First-principles data

formula; space group; case; functional; remark; result; expt.
Fe₂Mn₂V₂GeSi₄; Ibam; -; DFT-r2SCAN; -; enthalpy of formation -0.33 eV atom⁻¹; -
Rh₂Si; Pnma; -; DFT-r2SCAN; -; calculated band gap 0.00 eV; -
Sb₃Te₇; C2; -; r2SCAN+rVV10; -; "ρ_calc 6.36 g/cc; formation energy ΔE_cp relative to the most competing phases 2 meV/atom; crystal binding energy relative to isolated atoms 2.69 eV atom⁻¹"; -
NiAs-type CrSe; -; -; r2SCAN+rVV10; -; "ρ_calc 5.72 g/cc; formation energy ΔE_cp relative to the most competing phases 42 meV/atom; crystal binding energy relative to isolated atoms 3.91 eV atom⁻¹; DOS at E_F 0.31 per eV per atom"; density = 6.1 g/cm³
TiGeRuO₆; P2₁; -; DFT-r2SCAN; -; "ρ_calc 5.80 g/cc; formation energy ΔE_cp relative to the most competing phases 10 meV/atom; crystal binding energy relative to isolated atoms 5.65 eV atom⁻¹"; -
NbFeTe₂; P3m1; -; DFT-r2SCAN; -; "largest local moment 1.90 μB; saturation magnetic polarisation J_s 0.00 T; Fermi-level spin polarization magnitude 0.00 %; energy of the lowest non-ferromagnetic order relative to the ferromagnetic state -27.2 meV per magnetic atom"; -
Mn₂CoZnMgLiO₈; Pmn2₁; -; r2SCAN+U; -; enthalpy of formation -2.02 eV atom⁻¹; -
scheelite VScO₄; -; wavelength: 589; HSE06 with independent particles, at long wavelengths; -; "zero-frequency refractive index n(0) from HSE06 bands in the IPA 2.25; HSE06 independent-particle birefringence in the long-wavelength limit 0.166"; -
BPTeSe₃; P1̄; -; r2SCAN+rVV10; -; enthalpy of formation -0.15 eV atom⁻¹; -
ordered V₃Sb₀.₅P₀.₅; F4₁32; -; DFT-r2SCAN; -; V/N 13.5 Å3/atom; -
Ga₂SiS₅; C222₁; -; DFT-r2SCAN; -; "ρ_calc 3.15 g/cc; formation energy ΔE_cp relative to the most competing phases 22 meV/atom; crystal binding energy relative to isolated atoms 3.91 eV atom⁻¹"; -
AuNiMn₂; I4/mmm; (301) face; DFT-r2SCAN; -; work function 4.27 eV; -
NbHf₂Li₂N₅; P1̄; spin polarisation off; DFT-r2SCAN; -; V/N 11.0 Å3/atom; -
RhO₂; P3̄m1; -; DFT-r2SCAN; the magnetic order is undecided; "largest local moment 0.23 μB; saturation magnetic polarisation J_s 0.00 T; Fermi-level spin polarization magnitude 0.00 %; energy of the lowest non-ferromagnetic order relative to the ferromagnetic state -2.6 meV per magnetic atom"; -
Sc₂SiSe₅; C2/m; -; r2SCAN+rVV10; -; V/N 24.4 Å3/atom; -
ordered AuGa₁.₅Al₀.₅; P4/mmm; (103) face; DFT-r2SCAN; -; γ_surf 0.91 J/m²; -